compound & system & theory & result \\
\hline
gaseous TaCl4(OPh)⁻ & doublet, anion of: tetrachloro(phenoxo)tantalum & ωB97X-D3(BJ) & shortest center-to-ligand Ta-Cl distance 2.350 Å; center-to-ligand d_max(Ta–Cl) 2.420 Å; d(Ta–O) 1.895 Å; smallest Cl–Ta–Cl bond angle 90 deg; largest Cl–Ta–Cl bond angle 180 deg; Cl-Ta-O bond angle (min.) 89 deg \\
gaseous TaCl5 & - & PBE0-D3(BJ) & shortest centre–ligand Ta–Cl bond length 2.264 Å; longest Ta–Cl coordination distance at the Ta center 2.313 Å; IAO net atomic charge on the central tantalum atom 1.30 e; QTAIM charge on the central Ta 2.60 e \\
gaseous TaCl4(O2CH) & name: tetrachloro(formato)tantalum & ωB97X-D3(BJ) & shortest center-to-ligand Ta-Cl distance 2.265 Å; center-to-ligand d_max(Ta–Cl) 2.313 Å; Ta–O distance (center to ligand) 2.172 Å; smallest Cl–Ta–Cl bond angle 93 deg; largest Cl–Ta–Cl bond angle 169 deg; Cl-Ta-O bond angle (min.) 85 deg \\
gaseous TaCl2Br3⁺ & doublet, rearranged, cation of: tribromodichlorotantalum & ωB97X-D3(BJ) & Ta-Cl distance (min.) 2.219 Å; Ta-Br distance (min.) 2.338 Å \\
gaseous TaCl3(NH2)⁺ & singlet, cation of: amidotrichlorotantalum & ωB97X-D3(BJ) & shortest center-to-ligand Ta-Cl distance 2.212 Å; center-to-ligand d_max(Ta–Cl) 2.223 Å; d(Ta–N) 1.901 Å; smallest Cl–Ta–Cl bond angle 109 deg; largest Cl–Ta–Cl bond angle 114 deg; angle subtended at Ta by Cl and N 108 deg \\